{"compound": "NiSi", "space_group": "#62", "system": "H atoms randomly occupying interstitial sites, N_defects/N_sites = 12.0/100", "method": "DFT-PBEsol", "typical nearest-neighbor distance d(H–H) [Å]": 3.29, "typical nearest-neighbor distance from H to Ni [Å]": 1.67, "typical nearest-neighbor distance from H to Si [Å]": 1.96, "typical nearest-neighbor distance d(Ni–Ni) [Å]": 2.66, "typical nearest-neighbor distance from Ni to Si [Å]": 2.28, "typical nearest-neighbor distance d(Si–Si) [Å]": 2.61}
{"compound": "Al3Sc", "space_group": "#221", "system": "H atoms randomly occupying interstitial sites, 5.8 for every 100 sites of the host lattice, starting from the site picked by a density functional theory search", "method": "DFT-PBEsol", "remark": "the interstitials may not be on their most stable site", "typical nearest-neighbor distance d(H–H) [Å]": 3.86, "typical nearest-neighbor distance from H to Sc [Å]": 2.04, "typical nearest-neighbor distance from H to Al [Å]": 1.85, "typical nearest-neighbor distance d(Sc–Sc) [Å]": 4.06, "typical nearest-neighbor distance from Sc to Al [Å]": 2.83, "typical nearest-neighbor distance d(Al–Al) [Å]": 2.85}
{"compound": "Co", "space_group": "#194", "system": "H atoms randomly occupying interstitial sites, concentration of 3.1 per 100 lattice sites, magnetic moments initialized parallel", "method": "DFT-PBEsol", "typical nearest-neighbor distance d(H–H) [Å]": 4.82, "typical nearest-neighbor distance from H to Co [Å]": 1.76, "typical nearest-neighbor distance d(Co–Co) [Å]": 2.43}
{"compound": "Ir", "space_group": "#225", "system": "H atoms randomly occupying interstitial sites, N_defects/N_sites = 5.8/100", "method": "DFT-PBEsol", "typical nearest-neighbor distance d(H–H) [Å]": 3.46, "typical nearest-neighbor distance from H to Ir [Å]": 1.94, "typical nearest-neighbor distance d(Ir–Ir) [Å]": 2.69}
{"compound": "TiC", "space_group": "Fm-3m", "system": "randomly placed H atoms on C sites, 12.0 per 100 lattice sites, or 24% of the C sites", "method": "DFT-PBEsol", "typical nearest-neighbor distance d(H–H) [Å]": 2.98, "typical nearest-neighbor distance from H to C [Å]": 2.97, "typical nearest-neighbor distance from H to Ti [Å]": 2.09, "typical nearest-neighbor distance d(C–C) [Å]": 3.01, "typical nearest-neighbor distance from C to Ti [Å]": 2.06, "typical nearest-neighbor distance d(Ti–Ti) [Å]": 2.92}
{"compound": "W", "space_group": "#229", "system": "H atoms randomly occupying interstitial sites, N_defects/N_sites = 6.0/100", "method": "DFT-PBEsol", "typical nearest-neighbor distance d(H–H) [Å]": 3.72, "typical nearest-neighbor distance from H to W [Å]": 1.83, "typical nearest-neighbor distance d(W–W) [Å]": 2.70}
{"compound": "TaN", "space_group": "#225", "system": "randomly distributed substitutional H on N sites, defect-to-lattice-site ratio 2.9:100, corresponding to 6% of the nitrogen positions", "method": "DFT-PBEsol", "remark": "the perfect host distorts too", "typical nearest-neighbor distance d(H–H) [Å]": 3.90, "typical nearest-neighbor distance from H to N [Å]": 3.01, "typical nearest-neighbor distance from H to Ta [Å]": 2.03, "typical nearest-neighbor distance d(N–N) [Å]": 2.89, "typical nearest-neighbor distance from N to Ta [Å]": 2.17, "typical nearest-neighbor distance d(Ta–Ta) [Å]": 2.86}
{"compound": "RhAl", "space_group": "#221", "system": "H atoms randomly occupying interstitial sites, N_defects/N_sites = 6.1/100", "method": "DFT-PBEsol", "typical nearest-neighbor distance d(H–H) [Å]": 3.86, "typical nearest-neighbor distance from H to Al [Å]": 2.11, "typical nearest-neighbor distance from H to Rh [Å]": 1.66, "typical nearest-neighbor distance d(Al–Al) [Å]": 2.94, "typical nearest-neighbor distance from Al to Rh [Å]": 2.53, "typical nearest-neighbor distance d(Rh–Rh) [Å]": 2.95}